- indium gallium zinc oxide [R3m], Si dopant on a Ga site, ordered model, q = +1, n_def = 1×10²⁰ cm⁻³, without phonon-carrier scattering: PBEsol (partly with r2SCAN force constants) + T-matrix and Boltzmann transport (remark: the same calculation in r2SCAN missed its lab check on dopants that give free carriers; the real, disordered material conducts heat much less well) mean phonon-defect scattering rate from the mass change alone (1.5 THz) 0.19 ns⁻¹
- magnesium oxide, Cu dopant on a Mg site, charge +1, spin 1, about Oh symmetry, nucleus: Mg with 6 O at 2.07 to 2.21 Å, 4.24 Å from the atom with the most spin, mean of 6 alike: PBEsol on HSE06 geometries quadrupole coupling eQVzz/h of ²⁵Mg 4.14 MHz, net spin on the atom (in its Voronoi cell) 0.007 electrons
- N migration (inward) at tetragonal MoSi2(112) (Si termination), 1.2 × 10¹⁴ N atoms/cm², migration from the most favorable site no deeper than 2.15 Å to the most favorable one 2.15–4.3 Å deep: rev-vdW-DF2 (remark: not checked against measurements; not the effective barrier, as the route passes a lower minimum that would trap the atom) energy of the saddle point relative to the starting site (without zero-point energy) 1.27 eV
- Si2N2O on Si(001), Si atom (bonded to 2 O at 1.59 to 1.60 Å and 2 N at 1.65 to 1.83 Å; 2.8 Å from the defect's centre; 3.9 Å into the amorphous Si2N2O from the interface) at an O vacancy (charge +2; 2.8 Å into the amorphous Si2N2O from the interface) in a stack: HSE06 ΔSCF (remark: atoms' shifts narrowly missed their lab check; one small model of the interface; the frozen core made Si's shifts 12% too large in test molecules) core-level Si 2p binding-energy shift (relative to the same atom without the defect) 1.04 eV
- aluminum nitride, P dopant on an Al site, charge -2, Cs symmetry, atom: the defect's P, with 2 N and 2 Al as neighbours: RPBE at r2SCAN's lattice single-atom (Einstein) wavenumber (stiffest axis, with all other atoms held) 386 cm-1
- β-Si3N4(0001) with surface densities of 6.0 nm⁻² for NH2 and 6.0 nm⁻² for NH, band of the symmetric N-H stretch of weakly hydrogen-bonded NH2 bonded to Si (one mode per cell) at the reacting site after the step N-H* + RuCp2 → N-Ru(C5H5)* + CpH, computational cell 1.5 nm² in area: r2SCAN+rVV10 (remark: such values missed their lab check in r2SCAN+rVV10; the product may have lower forms; rough for a hydrogen-bonded group) anharmonic wavenumber (Morse estimate) 3287 cm-1
- MgZnO2 (Pmc2₁) with 6.25% Sb substitution for Mg (1.3×10²¹ cm⁻³), ordered alloy, neutral dopant supercell, cell not relaxed after doping (undoped r2SCAN lattice), m site, no spin-orbit: LAK on r2SCAN geometries (remark: the same calculation in HSE06 missed its lab check; another form is close in energy, and other methods may prefer it; the Fermi level is uncertain) Fermi level above the valence band edge 3.882 eV, rise of the absorption edge 1.040 eV
- amorphous GaF3, ligand transfer F* + SiCl2(CH3)2 → Cl* + SiFCl(CH3)2, which hands Cl to a top Ga atom (originally bonded to 5 F), periodic surface cell, 1.39 nm² in area: RPBE//r2SCAN+rVV10 (remark: not checked against measurements; one site of one small amorphous model) energy of the most strongly bound state found (relative to the separated reactants) -0.54 eV, reaction energy (from the most strongly bound state found to the separated products) -0.20 eV
- coherent, periodic multilayer of rock-salt-type SrO and BaO with layers parallel to (111), alternating 2 and 2 cation layers, zero stress, space group R-3m, pseudocubic axes with a ≤ b ≤ c: DFT-LDA (remark: the same calculation in r2SCAN+rVV10 missed its lab check) soft-mode frequency along a 61 cm-1, soft-mode frequency along b 61 cm-1, soft-mode frequency along c 61 cm-1, soft-mode share of the ionic permittivity along a 0.10, soft-mode share of the ionic permittivity along b 0.10, soft-mode share of the ionic permittivity along c 0.10
- silicon, Br on a lattice site, defect charge +2, spin moment 1 μB, 1×10²⁰ defects per cm³, phonon-electron scattering not included: r2SCAN + T-matrix and Boltzmann transport (remark: this method missed its lab check on dopants that give free carriers; leaves out scattering by the defect's spin or reorientation; rough, as an atom is too loosely held to be harmonic) lattice thermal conductivity at 300 K (with only the defect's mass change) 97.9 W/(m K), lattice thermal conductivity at 300 K (with only the defect's force-constant change) 65.2 W/(m K)
- alpha-aluminium fluoride, Se dopant on a F site: r2SCAN with HSE06 band edges (remark: such peaks were too low in GaN; this method missed its lab check on levels) emission peak if radiative (hole capture at charge -1) 5.35 eV
- H at the Σ9 (114)[1-10] symmetric tilt grain boundary in fcc Cu, interstitial, 0.92 solute atoms per nm²: PBEsol + Landauer transport (remark: the same calculation in r2SCAN missed its lab check on pure metals' clean boundaries; a lower structure may exist; may not be converged) specific resistance added to the clean boundary's 0.015 fΩ m², specific resistance 0.133 fΩ m², mean electron reflection probability 13.1 %, Landauer conductance per area 0.9865 ×10¹⁵ S/m²
- exchange reaction VCl4(g) + AlI3(g) → VCl3I(g) + AlClI2(g): PBE0-D3(BJ) on a saddle from the learned potential OrbMol-v2 (remark: not checked against measurements; DFT didn't confirm this saddle) transition-state electronic energy relative to the separated reactants (doublet path) -52.8 kJ/mol
- hydrogen incorporated at one Si lattice site 4.5 Å beneath the IrSi(011) surface (Si-terminated), lattice parameters b < a < c, off-centre H in the vacancy, with vacancy formation: BEEF-vdW on rescaled rev-vdW-DF2 geometries (remark: the same calculation in rev-vdW-DF2 missed its lab check on pure metals; a whole plane shifted sideways, so it may depend on the slab's size) substitution energy (H taken from gaseous ½ H2, Si returned to solid Si) 2.78 eV
- gaseous Hf(NMe2)3(O2CH)⁺, doublet, cation of: tris(dimethylamido)(formato)hafnium: ωB97X-D3(BJ) Hirshfeld charge on the Hf atom 0.76 e, least positive Hirshfeld charge on one dimethylamido ligand 0.01 e, most positive Hirshfeld charge on one dimethylamido ligand 0.37 e, Hirshfeld charge on the formato ligand -0.14 e, Hirshfeld spin population on the Hf atom -0.01, lowest Hirshfeld spin population on one dimethylamido ligand 0.04
- rutile titanium dioxide, vanadium dopant on a Ti site, M_tot = 1 μ_B at q = 0, M_tot = 2 μ_B at q = -1: HISS (remark: depends on the cell's size; the host also self-traps holes; such barriers missed their lab check, and real ones can be far lower) classical capture barrier from the configuration-coordinate curves (hole capture at charge -1) 0.60 eV, Marcus capture barrier (hole capture at charge -1) 0.21 eV
- C on O's site with added H near the interface of amorphous Al2O3 on amorphous InGaZnO4, 2.8 Å into the amorphous InGaZnO4 from interface 1: HISS (remark: one site in one model; one charge is only metastable; the glass itself may hold the carrier; the passivant doesn't stay bonded at the defect; includes a wider rearrangement of the stack; an unsure charge correction; its depth differs with its charge; the same calculation in HSE06 missed its lab check) transition level above valence band of amorphous InGaZnO4 (+7/+5) 3.57 eV
- amorphous In-Ga-Zn oxide (In:Ga:Zn = 10:1:1), O atom (bonded to 4 In at 2.03 to 2.48 Å), defect-free, quenched sample 6: HSE06 on r2SCAN geometries (remark: such values missed their lab check; a learned potential made the glass) quadrupole coupling C_Q of ¹⁷O 2.35 MHz
- amorphous In-Ga-Zn oxide (In:Ga:Zn = 2:1:3), Zn atom (bonded to 4 O; 3.64 Å from the defect) at an O vacancy (charge 0; the missing O was bonded to 1 Ga and 3 Zn; nearest metals Ga at 1.6 Å, Zn at 1.7 Å, Zn at 1.9 Å, Zn at 2.4 Å and Zn at 3.4 Å): LAK on r2SCAN geometries (remark: such values missed their lab check; a learned potential made the glass) quadrupole coupling C_Q of ⁶⁷Zn 19.2 MHz
- reaction Ru(hfac)2(CO)2* → Ru(hfac)(CO)2* + hfac* on Ru(0001) precovered with 3.8 NH per nm², 1.59 nm² cell, hfac: hexafluoroacetylacetonate: optB88-vdW//rev-vdW-DF2 (remark: the same calculation in rev-vdW-DF2 missed its lab check on clean surfaces' barriers; any barrier to entering the layer is left out; DFT didn't follow the whole path) energy of the transition state relative to the gas-phase reactant -2.19 eV
- Al3 Ru2 [I4/mmm], freestanding 1.26-nm-thick (101)-oriented thin film, atomic layers: 21, termination: Al on both faces, as-cut spacing to next Al layer: 0.58 Å: RPBE on rescaled r2SCAN geometries (remark: this method missed its lab check on elements' work functions) work function 3.90 eV
- bare Cu2O(111), reaction AlMe3 → AlMe2* + Me* (dissociative adsorption), simulation box cross-sectional area: 1.24 nm2: HSE06-D3(BJ)//r2SCAN+rVV10 (remark: r2SCAN+rVV10 missed its lab check on barriers; the reference surface relaxed to a lower form; the saddle covers only part of the step) activation barrier (from the adsorbed state) 0.25 eV, transition-state energy (relative to the separated reactants) -2.43 eV, reverse barrier 0.66 eV
- gaseous YCl3(py)⁻, doublet, anion of: trichloro(pyridine)yttrium: ωB97X-D3(BJ) zero-point energy 2.458 eV
- crystalline ZnTe (F-43m) containing 6.25 P_Te impurities per hundred Te sites (1.1×10²¹ cm⁻³), regular array of uncharged dopant atoms, r2SCAN+rVV10-optimized cell of the undoped host, spin-orbit effects omitted: r2SCAN meta-GGA (remark: not checked against measurements) band velocity relative to the undoped band's (corrected for the array's band folding, at the Fermi surface) 0.97, spectral weight kept by the unfolded band (at the Fermi surface) 94 %, share of the band on P (at the Fermi surface) 6.1 %, share of the band on the replaced atom before doping (at the Fermi surface) 5.2 %
- zircon (ZrSiO4), La dopant on a Zr site neighboring a H interstitial, charge +2, spin 1, about C1 symmetry, nucleus: O with 1 Si at 1.64 Å and 1 Zr at 2.09 Å, 6.8 Å from the atom with the most spin: HSE06 hybrid DFT (remark: the defect's images may have set the spin's place) net p spin on the atom (in its PAW sphere) 0.443 electrons
- zinc-blende ZnS [F-43m], S on the Zn site, charge state +2, Cs symmetry: PBEsol at r2SCAN's lattice (remark: the structure may be metastable in r2SCAN; the ground state's spin is unsure; the defect has a further local mode, which wasn't calculated) bond length S-S (the shortest at the defect, 64-site cell, one k-point) 1.991 Å
- α-cristobalite SiO2(101) surface with 4.9 single silanol groups/nm², reaction O-H* + POCl3 → O-POCl2* + HCl (first ligand exchange), simulation box cross-sectional area: 1.63 nm2: transition-state theory on r2SCAN+rVV10 (remark: this method missed its lab check on barriers) log10 of the rate of crossing the barrier in s⁻¹ (from the gas at 1 Torr, per free site, 100 °C) -12.2, log10 of the rate of crossing the barrier in s⁻¹ (from the gas at 1 Torr, per free site, 200 °C) -9.7, log10 of the rate of crossing the barrier in s⁻¹ (from the gas at 1 Torr, per free site, 300 °C) -8.0, log10 of the rate of crossing the barrier in s⁻¹ (from the gas at 1 Torr, per free site, 400 °C) -6.8, log10 of the rate constant of crossing the barrier in s⁻¹ (from the adsorbed state, 100 °C) -8.8, log10 of the rate constant of crossing the barrier in s⁻¹ (from the adsorbed state, 200 °C) -4.5
- the gas-phase ligand exchange Ti(CH3)2Cp2 + Zn(C2H5)2 → Ti(C2H5)(CH3)Cp2 + Zn(C2H5)(CH3): ωB97X-D3(BJ) reaction entropy at 298 K and 1 bar 0.4 J/(mol K), zero-point contribution to the reaction enthalpy 0.3 kJ/mol
- Ge(111):H with one H per top Ge, etch step I(g) → I (on its neighbour Ge), with the surface's Ge-Ge (the named bond) parted, which frees GeI3 (the first reaction of I• near the Ge-Ge back bond of (*Ge)GeI3), periodic surface cell, 1.25 nm² in area: rev-vdW-DF2//r2SCAN+rVV10 (remark: r2SCAN+rVV10 missed its lab check on barriers; a barrierless path may exist; a lower path may exist; another bond may react more easily; semilocal DFT tends to lower or remove radicals' barriers; without the halogen atom's spin-orbit coupling) transition-state energy (relative to the separated reactants) -0.14 eV
- purple plague [Fm-3m], V_Au–Ar complex: r2SCAN+rVV10 on rescaled r2SCAN geometries (remark: not checked against measurements) log10 of the vacancies per host atom needed to trap half of the Ar (100 °C) -34.3, log10 of the vacancies per host atom needed to trap half of the Ar (400 °C) -19.5, log10 of the vacancies per host atom needed to trap half of the Ar (800 °C) -12.5
- bare Rh(111) surface, C atom (in C4CrO4; bonded to O and Cr, and to Rh of the surface; C-O 1.17 Å, C-Cr 2.02 Å, C-surface Rh 2.03 Å) of reacted Cr(CO)6 (split into C4CrO4 (on Rh) and 2 × CO (on Rh)), adsorbate coverage of 1.01 per nm²: RPBE ΔSCF on r2SCAN+rVV10 geometries (remark: its lab check passed, but had no case like this; other products may be lower) core-level C 1s binding energy (from the Fermi level, calibrated to one measured line) 284.97 eV
- gas-phase reaction Ir(Me-amd)(CO)2 + Cl → Ir(CH3NC(CH3)NCH2)(CO)2 + HCl, Me-amd: N,N'-dimethylacetamidinate: transition-state theory with Eckart tunneling on ωB97M-V//ωB97X-D3(BJ) (remark: not checked against measurements; in ωB97M-V at 300 °C it's limited by collisions, so only an upper bound; overstated, as the saddle lies below the reactants; the pair may be trapped as a complex) log10 of the rate constant in cm³ molecule⁻¹ s⁻¹ (100 °C, high-pressure limit) -9.4, log10 of the rate constant in cm³ molecule⁻¹ s⁻¹ (200 °C, high-pressure limit) -9.4, log10 of the rate constant in cm³ molecule⁻¹ s⁻¹ (300 °C, high-pressure limit) -9.5, log10 of the rate constant in cm³ molecule⁻¹ s⁻¹ (400 °C, high-pressure limit) -9.7